TASK on r2SCAN geometries gives rhombohedral InGaZnO4 (R3m) with Re substituting for 11.1% of the In (1.4×10²¹ dopants per cm³) (crystalline, Ga and Zn in distinct layers, ordered neutral dopants, lattice constants fixed at pristine r2SCAN values, SOC neglected) (remark: not checked against measurements) a Fermi level above the conduction band edge of 1.193 eV.

TASK on r2SCAN geometries predicts that In2O3 (space group Ia-3) with 6.25% of the In atoms replaced by Se (1.9×10²¹ cm⁻³) (neutral dopant in a periodic supercell, site coordinated by 6 O, undoped r2SCAN lattice parameters, site symmetry 1, without SOC) (remark: not checked against measurements; another form is close in energy, and other methods may prefer it) has a Fermi level above the conduction band edge of 1.279 eV.

HSE06 on r2SCAN geometries gives cubic SrTiO3 (Pm-3m) with Nb on 12.5% of the Ti sites (2.1×10²¹ cm⁻³) (periodic array of neutral dopants, at the undoped r2SCAN lattice, no spin-orbit coupling) (remark: not checked against measurements; forms that distort the whole host were lower) a Fermi level above the conduction band edge (undoped host with as many electrons in rigid bands) of 0.242 eV and a density of states at the Fermi level (undoped host with as many electrons in rigid bands) of 1.5e+22 per eV per cm³.

TASK on r2SCAN geometries gives P-substituted Si3Ge (P-4m2 host, 1.04% P occupancy of the Si sites, 3.8×10²⁰ dopants per cm³) (ordered alloy, q = 0 dopants in a periodic supercell, 4 Si first neighbours, undoped-host r2SCAN lattice parameters, -42m site symmetry, scalar-relativistic) (remark: not checked against measurements; another form is close in energy, and other methods may prefer it; the sampled k-points may miss some valleys) a Fermi level above the conduction band edge (undoped host with as many electrons in jellium) of 0.350 eV.

TASK on r2SCAN geometries gives iodine-doped cubic ZnS (space group F-43m), 3.12% S-site substitution, 8.0×10²⁰ cm⁻³ (periodic dopants in the neutral charge state, lattice vectors of the r2SCAN-relaxed undoped host, spin-orbit effects omitted) (remark: not checked against measurements; the sampled k-points may miss some valleys) a Fermi level above the conduction band edge (undoped host with as many electrons in jellium) of 0.868 eV.

HSE06 on r2SCAN geometries predicts that crystalline BP (F-43m) containing 3.12 S_P impurities per hundred P sites (1.3×10²¹ cm⁻³) (periodic dopants in the neutral charge state, lattice vectors of the r2SCAN-relaxed undoped host, spin-orbit effects omitted) (remark: not checked against measurements) has a Fermi level above the conduction band edge of 0.294 eV.

LAK on r2SCAN geometries predicts that BP:Si (F-43m, N_Si = 6.7×10²⁰ cm⁻³, 1.56% of B sites) (periodic dopants in the neutral charge state, lattice vectors of the r2SCAN-relaxed undoped host, spin-orbit effects omitted) (remark: not checked against measurements) has a Fermi level above the conduction band edge (undoped host with as many electrons in jellium) of 0.188 eV.

DFT (r2SCAN) predicts that GaSb:Ge (F-43m, N_Ge = 5.5×10²⁰ cm⁻³, 3.12% of Ga sites) (neutral dopants in a periodic supercell, lattice constants fixed at the undoped r2SCAN+rVV10 values, without SOC) (remark: not checked against measurements; the sampled k-points may miss some valleys) has a Fermi level above the conduction band edge (undoped host with as many electrons in jellium) of 0.539 eV.

TASK on r2SCAN geometries gives rutile GeO2 (P42/mnm) doped with H on 2.08% of the O sites (1.5×10²¹ cm⁻³) (periodic dopants in the neutral charge state, lattice vectors of the r2SCAN-relaxed undoped host, spin-orbit effects omitted) (remark: not checked against measurements; dopant states pin the Fermi level, so the carrier count is an estimate) a Fermi level above the conduction band edge (undoped host with as many electrons in rigid bands) of 0.693 eV and a density of states at the Fermi level (undoped host with as many electrons in rigid bands) of 1.4e+21 per eV per cm³.

HSE06 on r2SCAN geometries predicts that MgZnO2:Al (space group Pmc2₁) with Al substituting 6.25% of Mg, [Al_Mg] = 1.3×10²¹ cm⁻³ (atomically ordered alloy, neutral dopants on a regular lattice, r2SCAN cell of the dopant-free crystal, SOC off) (remark: not checked against measurements) has a Fermi level above the conduction band edge (undoped host with as many electrons in jellium) of 1.144 eV.

r2SCAN on r2SCAN+rVV10 geometries predicts that 2H-MoSe2 (P63/mmc) with Br on 1% of the Se sites (3.2×10²⁰ cm⁻³) (bulk layered crystal, periodic array of neutral dopants, at the undoped r2SCAN+rVV10 lattice, no spin-orbit coupling) (remark: not checked against measurements; the sampled k-points may miss some valleys) has a Fermi level above the conduction band edge (undoped host with as many electrons in jellium) of 0.083 eV.

TASK on r2SCAN geometries gives InAlP2 (P-4m2) with a substitutional Si concentration of 6.8×10²⁰/cm³ (6.25% of Al lattice sites) (atomically ordered alloy, neutral dopants on a regular lattice, r2SCAN cell of the dopant-free crystal, SOC off) (remark: not checked against measurements; the sampled k-points may miss some valleys) a Fermi level above the conduction band edge of 0.107 eV.

TASK on r2SCAN geometries predicts that iodine-doped cubic ZnS (space group F-43m), 1.56% S-site substitution, 4.0×10²⁰ cm⁻³ (periodic dopants in the neutral charge state, lattice vectors of the r2SCAN-relaxed undoped host, spin-orbit effects omitted) (remark: not checked against measurements) has a Fermi level above the conduction band edge (undoped host with as many electrons in rigid bands) of 0.638 eV and a density of states at the Fermi level (undoped host with as many electrons in rigid bands) of 1.2e+21 per eV per cm³.

LAK on r2SCAN geometries gives Ce-doped Zn2SnO4 (P4122), 6.25% Ce_Zn, 1.5×10²¹ cm⁻³ (neutral dopant in a periodic supercell, site coordinated by 4 O, undoped r2SCAN lattice parameters, site symmetry 2, without SOC) (remark: not checked against measurements) a Fermi level above the conduction band edge (undoped host with as many electrons in jellium) of 1.366 eV.

LAK on r2SCAN geometries gives α-phase Ga2O3 (space group R-3c) with 6.25% of the Ga atoms replaced by Sn (2.6×10²¹ cm⁻³) (periodic dopants in the neutral charge state, lattice vectors of the r2SCAN-relaxed undoped host, spin-orbit effects omitted) (remark: not checked against measurements) a Fermi level above the conduction band edge (undoped host with as many electrons in jellium) of 1.792 eV.

DFT (r2SCAN) gives Sb-doped Zn2SnO4 (P4122), 12.5% Sb_Sn, 1.5×10²¹ cm⁻³ (periodic dopants in the neutral charge state, lattice vectors of the r2SCAN-relaxed undoped host, spin-orbit effects omitted) (remark: not checked against measurements) a Fermi level above the conduction band edge (undoped host with as many electrons in rigid bands) of 1.380 eV and a density of states at the Fermi level (undoped host with as many electrons in rigid bands) of 2.2e+21 per eV per cm³.

DFT (r2SCAN) gives InN:Se (P63mc, [Se] = 2.0×10²¹ cm⁻³, 6.25% of N sites) (periodic dopants in the neutral charge state, lattice vectors of the r2SCAN-relaxed undoped host, spin-orbit effects omitted) (remark: not checked against measurements) a Fermi level above the conduction band edge (undoped host with as many electrons in rigid bands) of 2.065 eV and a density of states at the Fermi level (undoped host with as many electrons in rigid bands) of 3e+21 per eV per cm³.

TASK on r2SCAN geometries gives GaSb (F-43m) with Te on 3.12% of the Sb sites (5.5×10²⁰ cm⁻³) (periodic array of neutral dopants, at the undoped r2SCAN+rVV10 lattice, no spin-orbit coupling) (remark: not checked against measurements; the sampled k-points may miss some valleys) a Fermi level above the conduction band edge of 0.532 eV.

TASK on r2SCAN geometries predicts that silicon-doped Zn2SnO4 (P4122) (Si on 3.12% of Zn sites, 7.7 × 10²⁰ Si atoms per cm³) (neutral dopant in a periodic supercell, site coordinated by 4 O, undoped r2SCAN lattice parameters, site symmetry 2, without SOC) (remark: not checked against measurements; another form is close in energy, and other methods may prefer it) has a Fermi level above the conduction band edge (undoped host with as many electrons in rigid bands) of 1.286 eV and a density of states at the Fermi level (undoped host with as many electrons in rigid bands) of 2.3e+21 per eV per cm³.

DFT (r2SCAN) predicts that wurtzite CdSe, space group P6₃mc (No. 186), doped with Al at 1.39% of the Cd sites (2.4×10^20 cm^-3) (neutral dopants in a periodic supercell, lattice constants fixed at the undoped r2SCAN+rVV10 values, without SOC) (remark: not checked against measurements) has a Fermi level above the conduction band edge (undoped host with as many electrons in jellium) of 0.815 eV.

LAK on r2SCAN geometries predicts that α-Ga2O3 (R-3c) with 1.56 at.% of the Ga sublattice occupied by Hf (6.5×10^20 cm^-3) (periodic dopants in the neutral charge state, lattice vectors of the r2SCAN-relaxed undoped host, spin-orbit effects omitted) (remark: not checked against measurements) has a Fermi level above the conduction band edge (undoped host with as many electrons in rigid bands) of 0.864 eV and a density of states at the Fermi level (undoped host with as many electrons in rigid bands) of 1.3e+21 per eV per cm³.

TASK on r2SCAN geometries gives GaSb:S (F-43m, N_S = 5.5×10²⁰ cm⁻³, 3.12% of Sb sites) (neutral dopants in a periodic supercell, lattice constants fixed at the undoped r2SCAN+rVV10 values, without SOC) (remark: not checked against measurements; the sampled k-points may miss some valleys) a Fermi level above the conduction band edge (undoped host with as many electrons in jellium) of 0.540 eV.

LAK on r2SCAN geometries gives crystalline GaP (F-43m) containing 6.25 Te_P impurities per hundred P sites (1.5×10²¹ cm⁻³) (periodic dopants in the neutral charge state, lattice vectors of the r2SCAN-relaxed undoped host, spin-orbit effects omitted) (remark: not checked against measurements; the sampled k-points may miss some valleys) a Fermi level above the conduction band edge (undoped host with as many electrons in jellium) of 0.306 eV.

DFT (r2SCAN) predicts that InN (P63mc) with O on 6.25% of the N sites (2.0×10²¹ cm⁻³) (periodic array of neutral dopants, at the undoped r2SCAN lattice, no spin-orbit coupling) (remark: not checked against measurements) has a Fermi level above the conduction band edge (undoped host with as many electrons in jellium) of 2.067 eV.

LAK on r2SCAN geometries gives ZnTe:Cl (F-43m, N_Cl = 2.8×10²⁰ cm⁻³, 1.56% of Te sites) (neutral dopants in a periodic supercell, lattice constants fixed at the undoped r2SCAN+rVV10 values, without SOC) (remark: not checked against measurements) a Fermi level above the conduction band edge (undoped host with as many electrons in rigid bands) of 0.395 eV and a density of states at the Fermi level (undoped host with as many electrons in rigid bands) of 2.6e+21 per eV per cm³.

DFT (r2SCAN) predicts that AlN:O (P6₃mc) with [O] = 6.7×10²⁰ cm⁻³ (1.39% of N sites) (periodic dopants in the neutral charge state, lattice vectors of the r2SCAN-relaxed undoped host, spin-orbit effects omitted) (remark: not checked against measurements; the sampled k-points may miss some valleys) has a Fermi level above the conduction band edge (undoped host with as many electrons in jellium) of 0.736 eV.

HSE06 on r2SCAN geometries gives the 3C polytype of SiC (F-43m) with selenium substituting for 3.12% of the silicon at a dopant density of 1.5×10²¹ cm⁻³ (neutral dopants in a periodic supercell, lattice constants fixed at the undoped r2SCAN values, -43m site symmetry, without SOC) (remark: not checked against measurements; another form is close in energy, and other methods may prefer it; the Fermi level is uncertain) a Fermi level above the conduction band edge of 0.898 eV.

HSE06 on r2SCAN geometries gives crystalline BP (F-43m) containing 6.25 Sn_B impurities per hundred B sites (2.7×10²¹ cm⁻³) (periodic dopants in the neutral charge state, lattice vectors of the r2SCAN-relaxed undoped host, spin-orbit effects omitted) (remark: not checked against measurements; the Fermi level is uncertain) a Fermi level above the conduction band edge of 0.497 eV.

TASK on r2SCAN+rVV10 geometries gives γ-polytype InSe (R3m) where Cl occupies 3.12% of the Se sites, dopant density 5.3 × 10²⁰ cm⁻³ (bulk layered crystal, periodic array of neutral dopants, site bound to 3 In within the top half of its layer (z axis), at the pristine r2SCAN+rVV10 lattice, spin-orbit coupling not included) (remark: not checked against measurements; the sampled k-points may miss some valleys) a Fermi level above the conduction band edge (undoped host with as many electrons in jellium) of 0.687 eV.

LAK on r2SCAN geometries predicts that ZnSe:Br (F-43m, N_Br = 3.4×10²⁰ cm⁻³, 1.56% of Se sites) (periodic dopants in the neutral charge state, lattice vectors of the r2SCAN-relaxed undoped host, spin-orbit effects omitted) (remark: not checked against measurements) has a Fermi level above the conduction band edge (undoped host with as many electrons in jellium) of 0.803 eV.

TASK on r2SCAN geometries predicts that MgZnO2 (Pmc21) with Al on 3.12% of the Zn sites (6.6×10²⁰ cm⁻³) (ordered alloy, periodic array of neutral dopants, at the undoped r2SCAN lattice, no spin-orbit coupling) (remark: not checked against measurements) has a Fermi level above the conduction band edge of 0.687 eV.

DFT (r2SCAN) predicts that Si3Ge (P-4m2) with a substitutional Te concentration of 1.9×10²⁰/cm³ (0.521% of Si lattice sites) (ordered (non-random) alloy, ordered array of neutral dopants, site adjacent to 2 Si and 2 Ge atoms, undoped-host r2SCAN cell, site point group C2v, SOC off) (remark: not checked against measurements; another form is close in energy, and other methods may prefer it; the sampled k-points may miss some valleys) has a Fermi level above the conduction band edge (undoped host with as many electrons in jellium) of 0.296 eV.